Simulation summary

According to HSE06, Hf_Ba (site 2 of 3) in barium lanthanum titanium oxide (Ba3LaTi4O12) (#123) (1 in 6) (remark: doubtful: it includes the strain energy of another functional's geometry) has a substitution energy of 3.00 eV.

At the HSE06 level, Ga_Pd in B2 PdAl (#221) (1 in 16) shows a substitution energy of 2.14 eV.

According to PET-OMat-S (machine-learned potential), Si_Al in intermetallic PtPdAl (#62) (1 in 8) has a substitution energy of 0.72 eV.

According to PBEsol, Sb_Bi in yttrium bismuth oxide (YBiO3) (#161) (1 in 6) has a substitution energy of 0.09 eV.

According to PET-OMat-S (machine-learned potential), Cu_Ni in δ-Al3Ni2 (1 in 18) has a substitution energy of 0.81 eV.

According to HSE06, Fe_Sn in CdSnPSb (#24) (1 in 8) has a substitution energy of 1.07 eV.

At the HSE06 level, Mn_Ti in n = 2 Ruddlesden–Popper Sr3Ti2O7 (1 in 8) (remark: doubtful: it includes the strain energy of another functional's geometry) shows a substitution energy of 4.81 eV.

At the PBEsol level, Ti_Cr in tungsten molybdenum chromium carbide (WMoCrC3) (#174) (1 in 6) shows a substitution energy of -0.22 eV.

At the PBEsol level, Mo substituting for Cr in HfCrRuAl (F-43m) (1 in 8) shows a substitution energy of 0.73 eV.

According to HSE06, Y substituting for La in LaPtBN (P4/nmm) (1 in 8) has a substitution energy of -0.11 eV.

At the PET-OMAD-S (machine-learned potential) level, S_N (4-fold site) in niobium nitride (Nb4N5) (#87) (1 in 20) shows a substitution energy of 1.24 eV.

According to HSE06, Mn_Ti in intermetallic TiAl2 (#194) (1 in 12) (remark: doubtful: the cells may be in different spin or electronic states, so their differences needn't come from the stated change) has a substitution energy of 1.06 eV.

At the PBEsol level, Zn_Cd (site 3 of 3) in lead cadmium sulfide (PbCdS2) (#1) (1 in 6) shows a substitution energy of 0.21 eV.

According to HSE06, Ni_Pd (site 1 of 3) in palladium copper selenide (Pd3CuSe6) (#146) (1 in 12) has a substitution energy of 0.13 eV.

At the SevenNet-0 (machine-learned potential) level, Mg_Pt in L12 PtNi3 (1 in 8) shows a substitution energy of -0.18 eV.

At the r²SCAN level, Sn_Ga (site 2 of 2) in ordered Ga0.375Al0.625P (#38) (1 in 6) (remark: doubtful) shows a substitution energy of 2.00 eV.

According to SOGGA, Ta substituting for Ca in CaWO4 (C2/c) (1 in 4) (remark: doubtful) has a substitution energy of 4.46 eV.

According to MS1, Sn substituting for Ga in Ti2GaC MAX phase (P63/mmc) (1 in 8) (remark: doubtful: it includes the strain energy of another functional's geometry) has a substitution energy of -0.24 eV.

At the vdW-DF2 level, Sb_Sn in ordered Sr0.5Ca0.5Pd2Sn (#187) (1 in 8) (remark: doubtful: it includes the strain energy of another functional's geometry) shows a substitution energy of 0.12 eV.

According to PBEsol, Mg_Ni in intermetallic Ni3In (#194) (1 in 18) has a substitution energy of -0.17 eV.

At the BEEF-vdW level, Ru_Os (site 2 of 2) in osmium disilicide (#64) (1 in 8) (remark: doubtful: it includes the strain energy of another functional's geometry) shows a substitution energy of -0.23 eV.

At the r²SCAN+SOC level, Se_P in ordered Hf0.5Zr0.5As0.5P0.5 (#187) (1 in 8) (remark: doubtful: it includes the strain energy of another functional's geometry) shows a substitution energy of 0.78 eV.

According to r²SCAN, Sn substituting for P (site 3 of 5) in In6Al2P5As3 (P1) (1 in 10) has a substitution energy of 1.82 eV.

At the HSE06 level, La_Ca in Ca2NI (#194) (1 in 16) (remark: doubtful: it includes the strain energy of another functional's geometry) shows a substitution energy of 0.35 eV.